Simulation summary

triclinic Be<sub>2</sub>Sn<sub>2</sub>P<sub>2</sub>BiSb (No. 1)
functional: DFT (r2SCAN)
energy of mixing from BeSnPBi and BeSnPSb in the Cc structure: 1.179 meV/atom